Br-doped Σ3 (111)[1-10] symmetric tilt grain boundary of fcc Cu, one segregated atom for every 0.66 nm² of boundary | PBEsol (remark: the same calculation in r2SCAN missed its lab check) | segregation energy from a substitutional site in bulk Cu (negative if bound) (most stable site): 0.00 eV